Computed values

Crystal & System & Theory & Remark & Hydrogen–host closest-approach distance [Å] & Number of nearest neighbors of H \\
\hline
added hydrogen atom in amorphous W2C & in the deepest energy well of each simulation box, averaged over boxes & r2SCAN meta-GGA & a learned potential made the glass & 1.93 & 3.7 \\